DFT results

crystal & space group & functional & result \\
\hline
Na2CdRhF8 (sodium cadmium rhodium fluoride) & Cmmm & DFT-r2SCAN & closest Rh–F contact distance 1.90 Å; closest Cd–F contact distance 2.06 Å; closest Na–F contact distance 2.20 Å \\
Li2AcPO & Cmcm & r2SCAN shifted to the HSE06 gap & long-wavelength index of refraction 2.66; high-frequency dielectric constant ε∞ 7.05; index of refraction at 589 nm 2.82; long-wavelength refractive-index anisotropy 0.187; 589 nm birefringence 0.301; threshold energy for direct absorption of 1 per micrometer 1.42 eV \\